Simulation summary

a mean-field microkinetic model on optB88-vdW//rev-vdW-DF2 (worse than guessing on published processes) predicts that Ni₂Si growth by thermal ALD from alternating pulses of NiCl₂ (first) and SiH₃CH₃ (second) on a δ-Ni₂Si(100) substrate with Ni termination (cell axes b < a < c) (doses: 10 Pa for 2 s then 100 Pa for 10 s, with 5 s purges) (remark: this model missed its lab check; growth from the precursor alone may be false; some by-products' volatility is assumed; saturation is unsure, as dense layers rebuild the surface; self-limited growth, off the film's composition; the amount may depend on the film's assumed reach) has a net Ni growth per cycle (100 °C) of 18 atoms/nm² and a net Si growth per cycle (100 °C) of 37 atoms/nm². a mean-field microkinetic model on r2SCAN+rVV10//rev-vdW-DF2 (worse than guessing on published processes) predicts that thermal ALD of NiSi on Ni/Si-terminated NiSi(111) from NiCp2, then SiCl4, then H2 (doses: 10 Pa for 2 s then 100 Pa for 10 s then 100 Pa for 10 s, with 5 s purges) (remark: this model missed its lab check; the model has no sink for the precursor's carbon, so any that stays limits growth; no growth of NiSi; that may be false, as this functional puts deposition too far uphill) has a net Ni growth per cycle (100 °C) of 0.00 atoms/nm² and a net Si growth per cycle (100 °C) of 0.00 atoms/nm².